Simulation summary

- MgHgZn2S4 (magnesium mercury zinc sulfide) (I-42m): r²SCAN+rVV10 formation energy per atom -0.94 eV atom⁻¹
- Ti4GeN2 (Cmcm): r²SCAN+DMFT at 600 K with no U on the anions, paramagnetic, from the conductivity under 0.5 eV plasma energy from the DMFT conductivity integrated up to 0.5 eV 3.69 eV
- Fe3GaSi2 (P6/mmm), (21-30) surface: r2SCAN meta-GGA specific surface energy 2.06 J/m2
- NiTeO4 (P21/c): r2SCAN meta-GGA compression modulus 167 GPa
- Y2CTe (R-3m), temperature: 300: HSE06 hybrid DFT four-phonon scattering fraction for heat-carrying phonons at 300 K (BTE, HSE06) 7.8 %, MFP below which phonons contribute 50% of κ_lat at 300 K (HSE06, BTE) 15.6 nm, increase in lattice thermal conductivity on isotopic purification at 300 K (HSE06) 1.7 %
- Pd2Au7 intermetallic (P-31m): r2SCAN meta-GGA calculated band gap 0.00 eV
- Ca2BiF (calcium bismuth fluoride) (Cmcm), temperature: 300, grain: 20: Boltzmann equation in the hybrid HSE06 average phonon linewidth-to-frequency ratio at 300 K from the Boltzmann transport equation with HSE06 9.53 %
- As2Te (P-3m1): r²SCAN+D4 shear modulus of elasticity 25 GPa, Young's modulus (Y) 62 GPa
- CsPt2Se3 (cesium platinum selenide) (R-3m): HSE06 hybrid DFT calculated min. direct gap 1.77 eV, calculated E_g^SOC 1.61 eV
- Ga2SnBi2 intermetallic (I4/mmm): G₀W₀@r²SCAN τ_e at 2 eV (G₀W₀) 9.7 fs, electron λ_inel (2 eV, G₀W₀) 9.6 nm, electron λ_inel (5 eV, G₀W₀) 1.66 nm, τ_h at 2 eV (G₀W₀) 6.8 fs, G0W0 hole inelastic mean free path at 2 eV 6.7 nm
- N2S3O (Cc): r²SCAN+rVV10 V/N 18.1 A^3/atom
- SnGe3O8 (P3221): r2SCAN meta-GGA r2SCAN-BTE phonon thermal conductivity at 300 K, maximised over all directions 4.16 W/(m·K)
- indium(II) telluride (InTe) (P63/mmc): phonons at Γ and the response to a field (r²SCAN+rVV10) static dielectric constant ε_s (AMSET input) 10.4, effective polar optical phonon energy 21 meV
- Cs3YF6 (cesium yttrium fluoride) (I4/mmm): rev-vdW-DF2 magnetic moment 0.00 μ_B/atom
- ScCu6Si2 (scandium copper silicide) (P4/mmm): r2SCAN meta-GGA compression modulus 140 GPa
- PZT 40/60 (Pb5Zr2Ti3O15) (Pmm2): G₀W₀@r²SCAN (with r²SCAN's spin-orbit coupling added) minimum vertical band gap from one-shot GW with spin-orbit coupling 3.80 eV, calculated energy of the minimum direct gap above E_g in G₀W₀ with SO coupling 0.06 eV
- Sc4GeTe4 (001) (C2/m): r2SCAN meta-GGA WF 4.90 eV
- Sc2MgO (scandium magnesium oxide) (R-3m): r²SCAN with the coupling to phonons electronic specific heat coefficient γ calculated with r2SCAN 9.11 mJ/(mol K²)
- ScNbGaC (P-6m2): r2SCAN meta-GGA twice the first moment of the Eliashberg function α²F(ω) in r2SCAN 354 meV², electron-phonon-coupling-weighted log-average phonon energy 16.9 meV
- GaAl2Te3 (gallium aluminum telluride) (C2/m): r²SCAN+D4 formation energy per atom -0.45 eV atom⁻¹
- pseudolyonsite (copper(II) orthovanadate): Boltzmann equation in r²SCAN+U coherence fraction κ_C/κ_L at 300 K (r2SCAN+U, BTE) 8.50 %, mean fractional linewidth ⟨Γ/ω⟩ at T = 300 K from the r2SCAN+U phonon Boltzmann equation 2.05 %
- HgSnAs2 (mercury tin arsenide) (I-42d): Meep, on r²SCAN+rVV10 dense-line contrast of the mask 92.7 %, mask's best-focus shift between two pitches 11.1 nm
- orthorhombic perovskite sodium tantalum oxide (Pnma): PBE0 calculated band gap 4.93 eV [observed: band gap = 4.0 eV (perovskite, approximate)]
- Bi2SeS2 (Pnma): HSE06+D3 formation energy per atom -0.42 eV atom⁻¹